{"compound": "rock-salt CsCl", "space_group": "Fm-3m", "system": "(110) surface, 14.6 Å film", "method": "MS2", "ionization potential [eV]": 5.7, "observed": "CsCl (Pm-3m): ionisation energy 7.71 eV (photoelectric threshold)"}
{"compound": "Y2PCl3", "space_group": "P4/mmm, no. 123", "system": "neutral Cl interstitial, 24-site supercell, all Δμ = 0 relative to the elemental phases", "method": "SevenNet-0 (machine-learned potential)", "ΔE_f [eV]": -0.4}
{"compound": "C49 TiSi2", "space_group": "Cmcm", "system": "(001) surface, 5.4 Å film", "method": "DFT-PBE", "work function [eV]": 4.4, "observed": "TiSi2 (Fddd): work function 3.95 eV"}
{"compound": "Th2S3-type Ti2O3", "space_group": "Pnma", "system": "(100) surface, 7.8 Å film", "method": "DFT-PBEsol", "mean nearest-neighbor separation [Å]": 1.979, "slab thickness between the outermost nuclei [Å]": 7.511, "shortest interatomic distance [Å]": 1.839}